First-principles data

| Crystal | Space group | System | Theory | Strain normal to the (0001) plane [%] |
|---|---|---|---|---|
| ordered GaP$_{0.4}$As$_{0.6}$ | R3m, rhombohedral | (0001)-plane biaxial strain: -3% | PBEsol | 1.449 |